Formula & Space group & Functional & Remark & Energy of formation [eV/atom] \\
\hline
GeSi5 & C2/m & PET-OMat-S (machine-learned potential) & - & 0.01 \\
Cd8SSe4Te3 & P3m1 & PW91 & doubtful: it includes the strain energy of another functional's geometry & -0.55 \\